Simulation summary

r2SCAN+rVV10 gives a parallel-plate capacitor of wurtzite-type AlN(0001) with both Pt(111) plates grounded (8 cation planes thick, fcc Pt strained to fit the film, single domain, with 1/3 O added for each outermost cation at its top interface, polarized toward the top interface, at the interface that the polarization points away from) (remark: not checked against measurements; an electrode reconstructed; an interface reacted) an areal density of N(film)–Pt(electrode) contacts of 12.0 per nm², a shortest N(film)–Pt(electrode) distance of 2.17 Å, an avg. contact length, film N to electrode Pt of 2.17 Å, an areal density of Al(film)–Pt(electrode) contacts of 28.0 per nm², a shortest Al(film)–Pt(electrode) distance of 2.77 Å and an avg. contact length, film Al to electrode Pt of 2.99 Å.